{"compound": "tetragonal WSi2", "space_group": "I4/mmm", "system": "dilute In solute", "method": "r2SCAN", "remark": "it replaces Si; with a chemical potential of -0.46 eV for the replaced atom", "solution energy relative to the elemental solute [eV]": 1.94}
{"compound": "La2Zn6Ge3", "space_group": "P-62m", "system": "dilute In solute", "method": "r2SCAN", "remark": "it replaces Ge; with a chemical potential of -0.32 eV for the replaced atom", "solution energy relative to the elemental solute [eV]": 0.43}
{"compound": "YNi₂Si", "space_group": "Pnma", "system": "dilute As dopant", "method": "r2SCAN", "remark": "it replaces Si; with a chemical potential of -1.57 eV for the replaced atom", "solution energy relative to the elemental solute [eV]": -1.57}
{"compound": "Co₂Ge", "space_group": "Pnma", "system": "dilute P dopant", "method": "r2SCAN", "remark": "it replaces Ge; with a chemical potential of -0.21 eV for the replaced atom", "solution energy relative to the elemental solute [eV]": -1.16}
{"compound": "graphite (C)", "space_group": "P6₃/mmc", "system": "dilute Mn dopant", "method": "r2SCAN+rVV10", "remark": "it replaces C", "solution energy relative to the elemental solute [eV]": 4.72, "ΔH_soln (at solute saturation) [eV]": 4.87, "change in volume on solute incorporation [Å³ per solute atom]": 4.1, "solute magnetic moment [Bohr magnetons]": 2.3}
{"compound": "D022 TiAl3", "space_group": "I4/mmm", "system": "dilute Co solute", "method": "r2SCAN", "remark": "it replaces Ti; with a chemical potential of -1.72 eV for the replaced atom", "solution energy relative to the elemental solute [eV]": -0.23}
{"compound": "CoB", "space_group": "Pnma", "system": "dilute O solute on B's site", "method": "r2SCAN", "remark": "with a chemical potential of -0.57 eV for the replaced atom", "solution energy relative to the elemental solute [eV]": 2.24}
{"compound": "TmMn₁₂", "space_group": "I4̄m2", "system": "dilute Ta dopant", "method": "r2SCAN", "remark": "it replaces Mn; with a chemical potential of 0.0 eV for the replaced atom", "solution energy relative to the elemental solute [eV]": 0.33}
{"compound": "PtGe₂", "space_group": "Pnnm", "system": "dilute Si dopant", "method": "r2SCAN", "remark": "it replaces Ge; with a chemical potential of 0.0 eV for the replaced atom", "solution energy relative to the elemental solute [eV]": -0.12}
{"compound": "Sr₂AuN", "space_group": "Cmcm", "system": "dilute Zn dopant", "method": "r2SCAN", "remark": "it replaces Au; with a chemical potential of -0.93 eV for the replaced atom", "solution energy relative to the elemental solute [eV]": -0.05}
{"compound": "tetragonal Mo₅Si₃", "system": "dilute C_Si", "method": "r2SCAN", "remark": "with a chemical potential of -0.75 eV for the replaced atom", "solution energy relative to the elemental solute [eV]": 2.33}
{"compound": "ThRhGa", "space_group": "P6̄2m", "system": "dilute Si dopant", "method": "r2SCAN", "remark": "it replaces Ga; with a chemical potential of -0.87 eV for the replaced atom", "solution energy relative to the elemental solute [eV]": -1.05}